DFT results

When Ge3SSeTe(010) surface (Cm) (10.0 Å film) is calculated with DFT (PBEsol) (remark: doubtful: it includes the strain energy of another functional's geometry), the surface energy is 0.33 J/m2.
We ran revPBE+D3(BJ) on MgAg3(100) surface (I4/mmm) (4.1 Å film) (remark: doubtful: it includes the strain energy of another functional's geometry) and found that its surface energy is 1.73 J/m2.
We ran PET-OMat-S+D3(BJ) (machine-learned potential) on the (100) surface of AgAuS (Cmcm) (4.5 Å film) and found that its surface energy is 0.47 J/m2.
When the (110) surface of OsRhAl2 (Fm-3m) (4.2 Å film) is calculated with PET-OMat-S (machine-learned potential), the surface energy is 2.24 J/m2.
When Pt2GeSi(100) surface (Pmn21) (7.3 Å film) is calculated with SevenNet-l3i5 (machine-learned potential), the surface energy is 1.08 J/m2.
When the (11-20) surface of MgCdS2 (P3m1) (4.0 Å film) is calculated with r2SCAN+D4, the surface energy is 0.55 J/m2.
We ran DFT (PBE) on a (110)-oriented surface of tin disulfide (SnS2) (Pa-3) (9.0 Å film) and found that its surface energy is -0.10 J/m2.
When Ni2AuBi(110) surface (Fm-3m) (4.4 Å film) is calculated with DFT (PBEsol), the surface energy is 0.84 J/m2.
We ran PET-OMat-S (machine-learned potential) on the (10-10) surface of C14 Mg2Y (P63/mmc) (15.6 Å film) and found that its surface energy is 0.81 J/m2.
We ran PET-MAD-S 1.6+D3(BJ) (machine-learned potential) on the (010) surface of In3PSb2 (Imm2) (13.4 Å film) and found that its surface energy is 0.56 J/m2.
When HfZrTiN3(010) surface (Imm2) (4.4 Å film) is calculated with DFT (PBE) (remark: doubtful: it includes the strain energy of another functional's geometry), the surface energy is 1.41 J/m2.
When Pd2Ni3(110) surface (I4/mmm) (7.6 Å film) is calculated with SevenNet-l3i5 (machine-learned potential), the surface energy is 1.72 J/m2.
When the (11-20) surface of AlGaMgO4 (R3m) (7.9 Å film) is calculated with MS2 (remark: doubtful: it includes the strain energy of another functional's geometry), the surface energy is 1.07 J/m2.
We ran r2SCAN+rVV10 on a (11-20)-oriented surface of magnesium silicon nitride (MgSiN2) (R-3m) (5.7 Å film) (remark: doubtful: it includes the strain energy of another functional's geometry) and found that its surface energy is 2.16 J/m2.
We ran DFT (PBEsol) on Ti2HfCN2(010) surface (Imm2) (6.5 Å film) and found that its surface energy is 1.67 J/m2.
We ran MACE-MPA-0 (machine-learned potential) on antifluorite magnesium plumbide(111) surface (4.0 Å film) and found that its surface energy is 0.47 J/m2.
We ran r2SCAN+rVV10 on Co2Cu(001) surface (P2/m) (18.2 Å film) (remark: doubtful: it includes the strain energy of another functional's geometry) and found that its surface energy is 2.11 J/m2.
When the (100) surface of Fe2Ni (C2/m) (6.1 Å film) is calculated with DFT (PBEsol), the surface energy is 2.42 J/m2.
When TaNbC2(11-20) surface (R-3m) (4.7 Å film) is calculated with PET-OMat-S (machine-learned potential), the surface energy is 2.97 J/m2.
When the (001) surface of LiAgF4 (P21/c) (12.1 Å film) is calculated with PBE+D3(BJ) (remark: doubtful: it includes the strain energy of another functional's geometry), the surface energy is 0.35 J/m2.
When a (001)-oriented surface of tantalum digermanide (TaGe2) (Fddd) (6.7 Å film) is calculated with DFT (PBEsol), the surface energy is 1.93 J/m2.
When a (001)-oriented surface of indium bismuthide (InBi) (P4/nmm) (19.6 Å film) is calculated with DFT (PBE) (remark: doubtful: it includes the strain energy of another functional's geometry), the surface energy is 0.17 J/m2.
We ran DFT (PBEsol) on Mn2NiSi(100) surface (I-4m2) (5.4 Å film) and found that its surface energy is 2.73 J/m2.
We ran PET-OMat-S (machine-learned potential) on LaSH(100) surface (P4/nmm) (12.2 Å film) and found that its surface energy is 0.93 J/m2.